DFT results

We ran LDA on W incorporated on the Zn sublattice in stannite-type Cu2ZnGeS4 (1-in-4 replacement) (remark: doubtful: the moment doesn't fit the electron count, so bands are partly filled on this k-mesh) and found that its total spin moment ms of the cell is 0.812 Bohr magnetons and its maximum local spin moment is 0.435 Bohr magnetons.
When monoclinic As3 Mo1 P1 Ta3 (Cm, monoclinic) is calculated with r²SCAN, the volume is 17 A^3/atom.
We ran r²SCAN+D3(BJ) on a sheet of ZrSe2 (R-3m) (1 layer) and found that its average electron effective mass is 0.41 m0.
When a neutral Pt vacancy (site 1 of 4) in monoclinic Pt8 Sr3 Zn1 (Cm, monoclinic) (36-atom supercell) is calculated with r²SCAN (remark: doubtful: a reported test of magnetic order or of stability may not show what is said of it), the maximum host-atom displacement Δr_max is 0.765 Å.